| Crystal | Space group | Case | Functional | Remark | ²⁷Al quadrupolar coupling constant [MHz] | EFG asymmetry parameter η | Spin density integrated over the atom's Voronoi cell [electrons] | s-orbital spin population in the atom's PAW sphere [electrons] | Atomic p spin population ρp (PAW sphere) [electrons] | Atomic d spin population ρd (PAW sphere) [electrons] |
|---|---|---|---|---|---|---|---|---|---|---|
| wurtzite aluminium nitride | - | As incorporated on the Al sublattice (AsAl), charge -1, spin 1/2, about Cs symmetry, nucleus: Al with 4 N at 1.83 to 1.91 Å, 3.42 Å from the atom with the most spin, mean of 2 alike | HSE06 | this charge is never the stable one | -6.07 | 0.32 | 0.001 | -0.001 | -0.001 | 0.001 |
| alpha-Al2O3 | R-3c | F on O's site next to a vacancy of Al, charge 0, spin 1, about C1 symmetry, nucleus: Al with 6 O at 1.82 to 1.99 Å, 1.93 Å from the atom with the most spin | HSE06 | - | 3.21 | 0.61 | -0.006 | -0.003 | -0.004 | -0.001 |